| formula | space group | functional | energy of formation [eV per atom] |
|---|---|---|---|
| Ag3Au12Sb (silver gold antimonide) | No. 123 | DFT (r2SCAN) | -0.01 |
| Nb-Ni-Al compound NbNiAl | No. 74 | DFT (r2SCAN) | -0.50 |